Within HSE06@PBE, B3 Ga1 N4 (Imm2, No. 44) is found to have a calculated band gap of 2.95 eV. Within HSE06+D3(BJ), C8H8I4 (P21/c) (+3% uniaxial strain along [010]) is found to have an average volume per atom of 15.1 Å3/atom.